Calculations on a Zn atom (bonded to 3 O; to 4 O without the defect; 2.63 Å from the defect) at an O vacancy holding one H (charge +1; as H on metal; the missing O was bonded to 1 In, 1 Ga and 2 Zn; nearest metals Zn at 1.6 Å, In at 2.2 Å, Zn at 2.6 Å, Ga at 3.1 Å and In at 3.4 Å) in amorphous InGaZnO4 generated with a cooling rate of 270 K/ps with HSE06 on r²SCAN geometries (remark: such values missed their lab check; a learned potential made the glass; includes a lasting rearrangement of the glass) yield a ⁶⁷Zn C_Q of 49.6 MHz.

Calculations on a Zn atom (neighbours O at 1.84, 1.88 and 1.90 Å; nearest metal Zn at 2.79 Å; 2.88 Å from the defect) at interstitial H (charge +1; as a hydroxyl; nearest metals Zn at 2.3 Å, Ga at 2.5 Å, Zn at 2.5 Å, In at 2.6 Å and Zn at 2.9 Å) in amorphous multicomponent oxide with In, Ga and Zn cations in a mole ratio of 1:1:4 with r2SCAN (remark: such values missed their lab check; a learned potential made the glass; includes a lasting rearrangement of the glass) yield a ⁶⁷Zn C_Q of 56.7 MHz and an asymmetry ηQ of the quadrupole coupling tensor of 0.31.

With r2SCAN, we obtain for a Zn atom (bonded to 4 O; 3.66 Å from the defect) at an O vacancy holding two H (charge +2; as one H on metal and a hydroxyl; the missing O was bonded to 1 In and 3 Zn; nearest metals Zn at 1.9 Å, Zn at 1.9 Å, In at 2.4 Å, Zn at 2.5 Å and Zn at 3.0 Å) in amorphous InZnO_x (In/Zn = 1/3) (remark: such values missed their lab check; a learned potential made the glass) a ⁶⁷Zn C_Q of 20.1 MHz and an asymmetry ηQ of the quadrupole coupling tensor of 0.67.

Calculations on a Zn atom (bonded to 3 O; to 5 O without the defect; 2.23 Å from the defect) at an O vacancy (charge +2; the missing O was bonded to 1 Ga and 3 Zn; nearest metals Zn at 2.2 Å, Ga at 2.5 Å, Zn at 2.6 Å, Zn at 2.7 Å and Zn at 3.4 Å) in amorphous multicomponent oxide with In, Ga and Zn cations in a mole ratio of 1:3:6 with HSE06 on r²SCAN geometries (remark: such values missed their lab check; a learned potential made the glass) yield a ⁶⁷Zn C_Q of 48.3 MHz.

Calculations on a Zn atom (neighbours O at 1.84, 1.86 and 2.16 Å; nearest metal Ga at 2.82 Å; 2.75 Å from the defect) at an O vacancy (charge +2; the missing O was bonded to 2 In and 2 Zn; nearest metals In at 2.0 Å, In at 2.2 Å, Zn at 2.7 Å, Zn at 3.2 Å and Zn at 3.7 Å) in amorphous multicomponent oxide with In, Ga and Zn cations in a mole ratio of 1:3:2 with LAK on r²SCAN geometries (remark: such values missed their lab check; a learned potential made the glass) yield a ⁶⁷Zn C_Q of -50.1 MHz and an asymmetry ηQ of the quadrupole coupling tensor of 0.60.

Calculations on a Zn atom (bonded to 4 O; 2.40 Å from the defect) at interstitial H (charge -1; as a hydroxyl; nearest metals Zn at 2.4 Å, Zn at 2.4 Å, Zn at 2.6 Å, Zn at 2.8 Å and Zn at 2.9 Å) in amorphous InZnO_x (In/Zn = 1/5) with HSE06 on r²SCAN geometries (remark: such values missed their lab check; a learned potential made the glass; it may ionize in a larger cell; metals trap two of the electrons, and in HSE06 such forms are almost never as stable as charge +1; includes a lasting rearrangement of the glass) yield a ⁶⁷Zn C_Q of 21.1 MHz.

Calculations on a Zn atom (bonded to 5 O; 3.30 Å from the defect) at an O vacancy holding one H (charge +1; as H on metal; the missing O was bonded to 4 In; nearest metals In at 2.1 Å, In at 2.2 Å, In at 2.2 Å, In at 2.4 Å and Zn at 3.5 Å) in amorphous InZnO_x (In/Zn = 1/1) with r2SCAN (remark: such values missed their lab check; a learned potential made the glass) yield a ⁶⁷Zn C_Q of -11.8 MHz and an asymmetry ηQ of the quadrupole coupling tensor of 0.43.

Calculations on a Zn atom (neighbours O at 1.87, 1.87 and 2.07 Å; H at 1.81 Å; nearest metal In at 2.93 Å; 1.81 Å from the defect) at an O vacancy holding one H (charge +1; as H on metal; the missing O was bonded to 3 In and 1 Zn; nearest metals Zn at 1.9 Å, In at 2.2 Å, In at 2.3 Å, In at 2.7 Å and Zn at 3.6 Å) in amorphous multicomponent oxide with In, Ga and Zn cations in a mole ratio of 1:1:2 with LAK on r²SCAN geometries (remark: such values missed their lab check; a learned potential made the glass; includes a lasting rearrangement of the glass) yield a ⁶⁷Zn C_Q of -40.2 MHz and an asymmetry ηQ of the quadrupole coupling tensor of 0.77.